Task: estimate the r²SCAN result for YV6Sn4Sb2 (#191) (without spin polarization).
Answer: formation energy -0.3 eV per atom

Q: What does r²SCAN give for HfCr2B2 (#139)?
A: The formation energy is -0.5 eV per atom.

Q: What does r2SCAN+U give for orthorhombic vanadium(III) orthophosphate (#63)?
A: The formation energy is -2.6 eV per atom.

Task: estimate the r2SCAN+rVV10 result for BeIn2Te4 (I-4).
Answer: formation energy -0.4 eV per atom

Task: estimate the r²SCAN result for double perovskite Sr2CaMoO6.
Answer: formation energy -2.9 eV per atom

Task: estimate the r2SCAN+rVV10 result for Ag3SbSe2S2 (C2).
Answer: formation energy -0.1 eV per atom

Task: estimate the r2SCAN+U result for BaV3O8 (#11).
Answer: formation energy -2.7 eV per atom

Q: What does r²SCAN give for Ga2SnO4 (#40)?
A: The formation energy is -1.8 eV per atom.

Task: estimate the r²SCAN result for IrSbTe (P213).
Answer: formation energy -0.5 eV per atom

Q: What does rev-vdW-DF2 give for PtThSe2 (#156)?
A: The formation energy is -1.1 eV per atom.

Q: What does r2SCAN+U give for NaCr3O8 (#12)?
A: The formation energy is -1.9 eV per atom.

Q: What does r2SCAN+U give for Gd2Mo3O12 (Pba2)?
A: The formation energy is -2.6 eV per atom.

Task: estimate the r²SCAN result for Nb2Co3Ga (P63/mmc).
Answer: formation energy -0.2 eV per atom

Task: estimate the rev-vdW-DF2 result for As2Se2S (C2/m).
Answer: formation energy -0.1 eV per atom

Q: What does r²SCAN give for MgTi4N5 (#71)?
A: The formation energy is -1.8 eV per atom.

Q: What does r²SCAN give for SmHO (#216)?
A: The formation energy is -2.4 eV per atom.

Q: What does PBEsol give for PbZrO4 (#13)?
A: The formation energy is -2.2 eV per atom.

Q: What does r²SCAN give for V4AlSn (P4/mmm)?
A: The formation energy is -0.2 eV per atom.

Q: What does r²SCAN give for ZrMn6Ga2Sn4 (#191)?
A: The formation energy is -0.2 eV per atom.

Task: estimate the r2SCAN+rVV10 result for Ra5Sb2O2 (#123).
Answer: formation energy -1.8 eV per atom

Q: What does r²SCAN give for GaSiO3 (#1)?
A: The formation energy is -2.5 eV per atom.

Q: What does r²SCAN give for KScSiO4 (Pnma)?
A: The formation energy is -3.1 eV per atom.

Q: What does r2SCAN+rVV10 give for chalcopyrite CuInSe2 (I-42d)?
A: The formation energy is -0.5 eV per atom.
As measured, CuInSe2 (I-42d) has a formation enthalpy of -200 kJ/mol, or -0.52 eV/atom.

Q: What does r²SCAN give for Zn3Al2Te6 (#146)?
A: The formation energy is -0.6 eV per atom.

Q: What does r²SCAN give for LaScSb (I4/mmm)?
A: The formation energy is -1.0 eV per atom.

Q: What does r²SCAN give for iron monoaluminide (#123)?
A: The formation energy is -0.2 eV per atom.
Measurements on FeAl (B2, Pm-3m) find a formation enthalpy of -12.2 kcal/mol.

Task: estimate the r²SCAN result for topaz (Al2SiO4F2).
Answer: formation energy -3.4 eV per atom
In experiments on Al2SiO4F2 (Pnma), the formation enthalpy is -3084.5 kJ/mol (topaz, 298.15 K).

Q: What does r2SCAN+U give for dipotassium dimolybdate (#2)?
A: The formation energy is -2.1 eV per atom.

Task: estimate the r2SCAN+rVV10 result for V3Se4 (#12).
Answer: formation energy -1.1 eV per atom

Q: What does HSE06 give for ilmenite iron titanium trioxide (#148)?
A: The formation energy is -2.6 eV per atom.
Experimentally, it has a formation enthalpy of -295.55 kcal/mol (298 K).

Task: estimate the PBEsol result for SrNi2GeAs (#107).
Answer: formation energy -0.6 eV per atom

Task: estimate the r²SCAN result for copper(I) tetracyanoborate (#215).
Answer: formation energy 0.2 eV per atom